## BaCa2Zn11 in Immm
r²SCAN results
transverse speed of sound in a polycrystal: 2.121 km/s
elastic Debye temperature: 264.8 K